crystal; symmetry; case; theory; λe-ph; electron mean free path (EMFP) at 300 K [nm]
ZrTi2N; Cmmm; lattice fixed to that of ZrTi2O; DFT-PBEsol; 0.200; 11.68
AgCuO2; Pmmm; -; DFT-PBEsol; 0.653; 3.429
vanadium monoboride (VB); Pnma; -; DFT-r2SCAN; 0.166; 15.86
Nb2Ti2CN3; P2/m; -; DFT-r2SCAN; 0.712; 3.215